Mg₃Zn₅Se₄Te₄ [Pm], Cd_Zn (site 1 of 5), 1 in 10 by mBJ → calculated widest gap near the Fermi level 2.289 eV, calculated gap between filled and empty levels 2.289 eV